First-principles data

At the r2SCAN's bands fitted to HSE06's (with spin-orbit coupling) level, Cs2LiBiBr6 in No. 225 (temperature: 300, bands: hse06, carriers: holes, doping: 19) shows an energy gap E_g of the band structure used, at the HSE06+SOC level of 2.74 eV.
At the r2SCAN+rVV10 level, YBrCl4 in No. 4 (treated as non-magnetic) shows a D_calc of 3.36 g/cc and a crystal binding energy relative to isolated atoms of 3.68 eV atom⁻¹.
At the DFT-HSE06 level, BeSiP2 in No. 115 shows a calculated minimum vertical gap between the valence and conduction bands of 1.71 eV.
According to r2SCAN, of the electrons alone, at long wavelengths, Na5NpO6 in No. 12 has an optical index n of 1.792 and an optical anisotropy Δn of 0.032.
At the DFT-r2SCAN level, SrHgSn in P63mc shows a bulk modulus B of 37 GPa.
At the r2SCAN+D4 level, WS2 in P-6m2 shows a net spin moment of 0.0 μB/atom.
According to DFT-r2SCAN, Sc3Mg in No. 221 has an atomic volume of 24 Å³/atom.
According to DFT-HSE06, RaAc2Sn2GeO10 in No. 123 has a formation energy from the elements of -2.4 eV atom⁻¹.